We ran r²SCAN on calcium metagermanate perovskite [#62] and found that its lattice thermal conductivity along a at 300 K by the Boltzmann equation in r2SCAN is 8.85 W/(m K), its lattice thermal conductivity along b at 300 K by the Boltzmann equation in r2SCAN is 9.24 W/(m K), its lattice thermal conductivity along c at 300 K by the Boltzmann equation in r2SCAN is 8.38 W/(m K), its free path beyond which half of the heat is carried at 300 K by the Boltzmann equation in r2SCAN is 31.3 nm, its mean lattice thermal conductivity with one isotope of each element at 300 K by the Boltzmann equation in r2SCAN is 8.94 W/(m K) and its share of the heat-carrying phonons' scattering that is by four-phonon collisions at 300 K by the Boltzmann equation in r2SCAN is 6.6 %.
We ran r²SCAN on Y2SiTe [#166] (remark: without scattering by electrons; metallic, and in good metals electrons carry most of the heat; the lattice part leaves out scattering by electrons, so may be too high) and found that its lattice thermal conductivity along a at 300 K by the Boltzmann equation in r2SCAN is 12.71 W/(m K), its lattice thermal conductivity along b at 300 K by the Boltzmann equation in r2SCAN is 12.71 W/(m K), its lattice thermal conductivity along c at 300 K by the Boltzmann equation in r2SCAN is 13.58 W/(m K), its mean lattice thermal conductivity with one isotope of each element at 300 K by the Boltzmann equation in r2SCAN is 13.76 W/(m K) and its lattice thermal conductivity in its best direction at 300 K by the Boltzmann equation in r2SCAN is 13.58 W/(m K).
We ran r²SCAN on Cd2OS [#122] and found that its lattice thermal conductivity along a at 300 K by the Boltzmann equation in r2SCAN is 5.40 W/(m K), its lattice thermal conductivity along b at 300 K by the Boltzmann equation in r2SCAN is 5.40 W/(m K), its lattice thermal conductivity along c at 300 K by the Boltzmann equation in r2SCAN is 4.96 W/(m K), its free path beyond which half of the heat is carried at 300 K by the Boltzmann equation in r2SCAN is 40.5 nm, its mean lattice thermal conductivity with one isotope of each element at 300 K by the Boltzmann equation in r2SCAN is 5.36 W/(m K) and its share of the heat-carrying phonons' scattering that is by four-phonon collisions at 300 K by the Boltzmann equation in r2SCAN is 19.4 %.
When Cd2MgS3 [#36] is calculated with r²SCAN, the lattice thermal conductivity along a at 300 K by the Boltzmann equation in r2SCAN is 6.34 W/(m K), the lattice thermal conductivity along b at 300 K by the Boltzmann equation in r2SCAN is 6.78 W/(m K), the lattice thermal conductivity along c at 300 K by the Boltzmann equation in r2SCAN is 7.57 W/(m K), the free path beyond which half of the heat is carried at 300 K by the Boltzmann equation in r2SCAN is 185.3 nm, the mean lattice thermal conductivity with one isotope of each element at 300 K by the Boltzmann equation in r2SCAN is 7.04 W/(m K) and the share of the heat-carrying phonons' scattering that is by four-phonon collisions at 300 K by the Boltzmann equation in r2SCAN is 17.5 %.